Compound	Case	Method	mag. moment on the SiCl (atomic spheres, 10.31 fs) [μ_B]	mag. moment on the SiCl (atomic spheres, 23.69 fs) [μ_B]	mag. moment on the SiCl (atomic spheres, 36.5 fs) [μ_B]	mag. moment on the SiCl (atomic spheres, 54.1 fs) [μ_B]	mag. moment on the SiCl (atomic spheres, 73.9 fs) [μ_B]	mag. moment on the SiCl (atomic spheres, 98.1 fs) [μ_B]
Si₀.₅Ge₀.₅ (100) (2×1) dimer-reconstructed surface, one H per dimer atom, partly Cl-substituted (3.3 Cl/nm² in place of H)	recoil ejection of SiCl from the surface, 8.046 eV center-of-mass recoil of SiCl along the outward normal, with its Si atom 1.93 Å below the highest atom and 3 Si-Ge bonds to the substrate, cell area 1.22 nm², T = 0 K, one trajectory	r2SCAN molecular dynamics	0.00	0.00	0.00	0.10	0.00	0.00